| formula | symmetry | system | method | DOS within ~0.4 eV of E_F [states/eV per atom] |
|---|---|---|---|---|
| GeSb7Zr4 | Pm, #6 | neutral vacant antimony site (site 7 of 7), 24-atom cell | r²SCAN | 0.350 |